- Sr2CrN3 (space group P-1), at 6 GPa: HSEsol calculated minimum direct energy gap 1.959 eV
- NaAl2As2 (space group R-3m): r2SCAN+rVV10 formation enthalpy -0.35 eV/atom
- ScGaN₂ (space group P4/mmm): HSE06 hybrid DFT calculated electronic band gap 0.67 eV
- Hf₄ZrN₅ (space group R-3m), at a pressure of 3 GPa: PET-OMat-S (machine-learned potential) volume per atom 11.6 Å3/atom